Simulation summary

Within DFT-r2SCAN, MgAu2PbSn2 (R3m) is found to have a volume of 24.7 Å³/atom. cubic CrIr$_3$ (Pm$\bar{3}$m) was studied in DFT-PBEsol, where its volume equals 13.5 Å³/atom.